tetragonal Sr4ZnIn (space group #123); r²SCAN; density of states within about 0.4 eV of the Fermi energy 0.756 states/eV per atom